Calculations on cuprous oxide (Cu$_{2}$O) (Cmcm) with SOGGA (remark: doubtful: it includes the strain energy of another functional's geometry) yield an energy of formation of -0.23 eV/atom. As measured, Cu2O (Pn-3m) has a formation enthalpy of -39.8 kcal/mol, or -0.575 eV/atom (298 K).
With optB88-vdW, we obtain for TaNb$_{2}$WS$_{8}$ (Imm2) (remark: doubtful: it includes the strain energy of another functional's geometry) an energy of formation of -1.25 eV/atom.
Calculations on Ni$_{12}$AlAgCu$_{2}$ (P$\bar{1}$) with DFT-r2SCAN yield an energy of formation of 0.00 eV/atom.
With WC, we obtain for La$_{3}$Pt$_{2}$Cu$_{4}$ (C2/m) an energy of formation of -0.50 eV/atom.
Calculations on Zr$_{4}$V$_{3}$N$_{7}$ (R3m) with DFT (LDA) (remark: doubtful: it includes the strain energy of another functional's geometry) yield an energy of formation of -1.76 eV/atom.
Calculations on Rb$_{2}$Cu$_{2}$Mn$_{2}$Te$_{3}$S (C2) with DFT-r2SCAN (remark: not the ground state) yield an energy of formation of -0.79 eV/atom.
With DFT-r2SCAN, we obtain for Sc$_{2}$AuGa$_{3}$ (P3m1) an energy of formation of -0.75 eV/atom.
With PET-MAD-S 1.6 (machine-learned potential), we obtain for Zr$_{3}$TiN$_{4}$H$_{4}$ (I4mm) an energy of formation of -1.05 eV/atom.